According to r2SCAN+rVV10, RbCdI3·H2O (Cc) has a magnetic moment of 0.0 μ_B/atom.

According to r2SCAN, FeOCl·2H$_{2}$O (P1, no. 1) has a density of 2.49 g/cm^3, a decomposition energy (negative if stable) of 74 meV atom⁻¹ and a cohesion energy of 3.75 eV atom⁻¹.

At the PBE level, L10 MnIr (P4/mmm) shows a bulk modulus of 236 GPa.

At the HSE06 level, Li$_{4}$PbSb$_{2}$ (R-3m, no. 166) shows a computed bandgap energy of 1.0 eV.

According to PBE, HfV$_{2}$ (P6/mmm, no. 191) has a density of 9.20 g/cm^3, a decomposition energy (negative if stable) of 276 meV atom⁻¹, a cohesion energy of 5.45 eV atom⁻¹ and an electronic DOS g(E$_{F}$) of 1.21 per eV per atom. In experiments on HfV2 (Laves C15, Fd-3m), the density is 9.3 g/cm³.

According to r2SCAN+U, Fe$_{2}$O(AsO$_{4}$) (I4$_{1}$md, no. 109) has a max. AM spin splitting of 0.33 eV, an average altermagnetic spin splitting of 0.112 eV and an energy of the lowest non-altermagnetic order relative to the lowest altermagnetic order of 19.2 meV per magnetic atom.

At the r2SCAN+rVV10 level, SrLaTcN$_{4}$ (Pnma, no. 62) shows a mean atomic volume of 16 Å³ per atom.

According to r2SCAN+U, Co$_{19}$O$_{20}$ (P1, no. 1) has an E$_{form}$ of -1.2 eV atom⁻¹.